Simulation summary

## PtAgCu<sub>5</sub>Al(11-20) slab (space group R3m, No. 160), 4.2 Å film
hybrid DFT (HSE06) results
computed band gap: 0.00 eV

## La<sub>6</sub>ZnIn(100) slab (space group I4/mmm, No. 139), 5.3 Å film
DFT (r2SCAN) results
mean distance to the nearest neighbour: 3.256 Å
distance between the film's outermost nuclei: 3.071 Å
shortest distance between two atoms: 3.219 Å

## TiIrCuAl<sub>6</sub> (space group P4mm, No. 99), neutral antisite titanium on the iridium sublattice (Ti<sub>Ir</sub>), 36-atom cell, from the pure elements
hybrid DFT (HSE06) results
remark: doubtful: it includes the strain energy of another functional's geometry
formation energy: 3.39 eV

## Pd<sub>13</sub>B<sub>2</sub> (space group P-1, No. 2), gallium incorporated on the boron sublattice (Ga<sub>B</sub>), 1 in 4
DFT (r2SCAN) results
substitution energy: 1.01 eV

## FeB-type lanthanum monosilicide(001) slab (space group Pnma, No. 62), 12.0 Å film
DFT-PBEsol results
surface energy: 1.22 J/m²

## Ir<sub>5</sub>InAl<sub>4</sub>(110) slab (space group P4/mmm, No. 123), 8.4 Å film
optPBE-vdW results
density of states within about 0.2 eV of the Fermi level: 0.461 states/eV per atom

## BaSrSbI(11-20) slab (space group R3m, No. 160), 9.8 Å film
DFT-PBEsol results
electron affinity: 2.53 eV

## Mg<sub>2</sub>ZrO<sub>4</sub>(010) slab (space group C2/m, No. 12), 6.6 Å film
hybrid DFT (HSE06) results
surface energy: 1.25 J/m²

## inverse spinel nickel gallate (space group Imma, No. 74), fluorine incorporated on the oxygen sublattice (F<sub>O</sub>) (next to 3 Ga and 1 Ni), 1 in 16
DFT (r2SCAN) results
remark: not the ground state
substitution energy: 1.33 eV

## La5InSe4 (space group I4/m), (100) surface, 9.7 Å film
DFT (r2SCAN) results
density of states within about 0.2 eV of the Fermi level: 0.549 states/eV per atom

## VRu<sub>3</sub>, thin (111)-oriented layer, about 9 Å thick
hybrid DFT (HSE06) results
computed band gap: 0.00 eV

## In<sub>6</sub>O (space group R-3m, No. 166), fluorine incorporated on the oxygen sublattice (F<sub>O</sub>), 1 in 4
DFT (r2SCAN) results
lattice constant a: 8.275 Å
lattice constant c: 21.36 Å
mean distance from the doped site to its 3 nearest neighbours: 2.376 Å
change in volume per atom: -1.358 %

## In<sub>3</sub>GaSe<sub>4</sub> (space group R3m, No. 160), bromine incorporated on the selenium sublattice (Br<sub>Se</sub>) (site 3 of 4), 1 in 16
HSE06+D3(BJ) results
remark: doubtful: it includes the strain energy of another functional's geometry
substitution energy: 0.94 eV

## alpha-germanium selenide
hybrid DFT (HSE06) results
computed widest gap near the Fermi level: 1.354 eV
computed gap between filled and empty levels: 1.354 eV
experiment: band gap = 1.1 eV (orthorhombic distorted rocksalt)

## Hf<sub>5</sub>Si<sub>3</sub> (space group P6<sub>3</sub>/mcm, No. 193), calcium incorporated on the hafnium sublattice (Ca<sub>Hf</sub>) (15-fold site), 1 in 20
DFT (r2SCAN) results
substitution energy: 1.36 eV

## K2Cd2F2BrCl3 (space group Pm)
DFT-PBEsol results
remark: doubtful
hole mass (harmonic mean over directions): 1.248 m_e

## dicobalt nitride (Co<sub>2</sub>N) (space group Pbcn, No. 60), neutral missing nitrogen atom (v<sub>N</sub>), 24-atom cell, N-rich
PET-OMat-S (machine-learned potential) results
formation energy: 0.72 eV

## MgZn<sub>2</sub>Se<sub>2</sub>Te (space group Cm, No. 8)
MACE-MPA-0 (machine-learned potential) results
volume: 26.8 Å³ per atom

## Hf4NbCN4 (space group R3m), neutral N vacancy (site 2 of 4), 30-atom cell
DFT (r2SCAN) results
mean outward shift of the defect site's first shell of neighbours: 0.017 Å
largest shift of a host atom: 0.042 Å

## In<sub>2</sub>Al<sub>5</sub>P<sub>2</sub>As<sub>5</sub> (space group R3m, No. 160), sulfur incorporated on the phosphorus sublattice (S<sub>P</sub>) (next to 1 Al and 3 In), 12.5% S
DFT (r2SCAN) results
lattice constant a: 4.059 Å
lattice constant c: 69.69 Å
mean distance from the doped site to its 4 nearest neighbours: 2.557 Å
change in volume per atom: -0.053 %

## SnSTe (space group Imma, No. 74), neutral missing tellurium atom (v<sub>Te</sub>), 36-atom cell
DFT-PBEsol results
density of states within about 0.4 eV of the Fermi level: 0.263 states/eV per atom

## PbSbO<sub>2</sub>I (space group Cmcm, No. 63)
AM05 results
remark: doubtful
hole mass (harmonic mean over directions): 0.911 m_e

## NiIn<sub>2</sub>GeO<sub>6</sub> (space group R3, No. 146), gallium incorporated on the germanium sublattice (Ga<sub>Ge</sub>), 1 in 4
DFT-PBEsol results
net spin moment of the cell: 7 μB
largest spin moment on one atom: 1.553 μB

## Cd4S3Te (space group Cm), (010) surface, 4.2 Å film
hybrid DFT (HSE06) results
surface energy: 0.23 J/m²